A two-dimensional structure of TaS2 (two monolayers stacked with a 180° twist, sulfur above tantalum) was studied in PBE+D3(BJ), where its DOS near EF (about ±0.2 eV) equals 0.749 states/eV per atom and its interlayer binding energy of the bilayer equals 0.501 J/m^2.